| Compound | Space group | Theory | Near-Fermi-level density of states (DOS, window half-width ≈ 0.4 eV) [states/eV per atom] | DOS spin polarization near EF [%] | Maximum atom-resolved spin moment [Bohr magnetons] |
|---|---|---|---|---|---|
| Ba3MnBi2O9 (barium manganese bismuth oxide) | P-3m1 | TM | 0.097 | 6.12 | 2.880 |